Computed values

Ru4MoTi5 (P4/mmm), +3% [001]/[110] shear strain / r²SCAN / mean NN distance: 2.624 Å / shortest center-to-vertex distance in the Ru coordination polyhedron: 2.606 Å / maximum distance from Ru to its first-shell neighbors: 2.716 Å
WTi2ZrC4 (C2/m) / DFT-LDA / electronic density of states near the Fermi level (within about 0.2 eV): 0.315 states/eV per atom
NaAgBaSe2 (Cmme) / GGA-PBEsol / GH: 16.79 GPa / aggregate Young's modulus Y (VRH): 43.94 GPa / Poisson's ratio (Voigt–Reuss–Hill average): 0.309 / longitudinal sound velocity vl (polycrystalline): 3.329 km s⁻¹ / transverse sound velocity vt of the polycrystalline aggregate: 1.752 km s⁻¹
YRu4Pb6 (I-42m) / r²SCAN / mean atomic volume: 22.8 Å3/atom
MoWO6 (R3m), (0001) plane strained biaxially by -1% / GGA-PBEsol / mean atomic volume: 13.8 Å3/atom
Pt3Fe5 (I4/mmm) / MACE-MPA-0 (machine-learned potential) / elastic constant C44: 106.9 GPa / Poisson's ratio (Voigt–Reuss–Hill average): 0.337 / longitudinal sound velocity vl (polycrystalline): 4.801 km s⁻¹ / transverse sound velocity vt of the polycrystalline aggregate: 2.383 km s⁻¹ / Debye temperature derived from elastic moduli: 333.7 K
Co3Fe2 (P3m1), ε_[0001] = -2%, uniaxial / r²SCAN / mean atomic volume: 11.1 Å3/atom
Mn3MoB4 (Pm) / GGA-PBEsol / electronic density of states near the Fermi level (within about 0.2 eV): 0.606 states/eV per atom / near-EF spin polarization: 23.59 % / maximum spin magnetic moment on a single atom: 1.991 Bohr magnetons
SiGeC2 (P3m1) / r²SCAN / mean atomic volume: 11.1 Å3/atom
NiPSiO (Pmc21), keeping the MnPSiO lattice / GGA-PBEsol / mean NN distance: 1.910 Å / mean bond length between the Ni site and its 5 nearest neighbours: 2.424 Å
CuAu-ordered Ga2PAs (P-4m2), (001) plane strained biaxially by +1% / HSE06@PBE / calculated lowest direct band-gap energy E_dir: 1.773 eV [experiment: GaP0.5As0.5 (alloy, F-43m): smallest direct gap = 2.04 eV (polycrystal, 1e+17 carriers per cm³, 300 K, electroreflectance)]
CaVCrB6 (Imm2), -1.6% biaxial strain in the (001) plane / PBEsol+DMFT / largest paramagnetic-state d-shell local moment at long times: 0.231 Bohr magnetons / largest instantaneous d-shell magnetic moment: 1.868 Bohr magnetons / m*/m_band: 1.169
Sn2Nb3 (P4/mbm) / r²SCAN / mass per unit volume: 8.646 g/cc / mean NN distance: 2.776 Å / a: 7.315 Å / length of lattice vector c: 3.705 Å / mean bond length between the Sn site and its 9 nearest neighbours: 2.846 Å
Mn2Au10AlIn (I4/mmm), spins ferromagnetic / GGA-PBEsol / net magnetic moment μ: 0.62 μ_B/atom
SnSe (I4/mmm) / DFT-LDA / ΔHf: -0.38 eV atom⁻¹ [experiment: SnSe (Pnma): formation enthalpy = -91 kJ/mol]
PdNiSr2Te4 (C2/m) / MVS / calculated Eg: 0.00 eV
LaAu4Al3 (P4/mmm) / r²SCAN / mean atomic volume: 20.1 Å3/atom
BiLa4S7 (P-4m2) / GGA-PBEsol / mean atomic volume: 23.1 Å3/atom
LaY5Bi6 (C2/m) / PET-MAD-S 1.6 (machine-learned potential) / ΔHf: -1.17 eV atom⁻¹
InBiSb2Te6 (C2), Imm2 ordering, 67% unlike pairs / GGA-PBEsol / mean atomic volume: 31.1 Å3/atom
PbTlI2Br (Pmmm), P = 2 GPa / HSE06@PBE / calculated lowest direct band-gap energy E_dir: 1.763 eV
CsKLaBiTe4 (P2/m) / sX-LDA / calculated Eg: 1.63 eV
Co4Ir2MoNb (Cmmm) / SevenNet-l3i5 (machine-learned potential) / B0: 248 GPa
HgSn4Se5 (I4/m) / GGA-PBEsol / electronic density of states near the Fermi level (within about 0.2 eV): 0.290 states/eV per atom